formula & system & method & remark & ground-state Bader charge of Ir [e] & final-state partial charge on Ir from Bader analysis, including the charge of the core hole [e] & initial-state Ir 4f7/2 CLS range over like atoms (max − min) [eV] \\
\hline
bare Ir(111) & surface Ir atom (bonded to 9 Ir, and to Hf of the adsorbate; level with the adsorbate-free surface's top heavy atom; one of 2 alike) beside the adsorbed product of the step HfCl4 → HfCl3* + Cl*, coverage 0.98 per nm² & r2SCAN on r2SCAN+rVV10 geometries & the product may have lower forms & -0.24 & -0.37 & 0.06 \\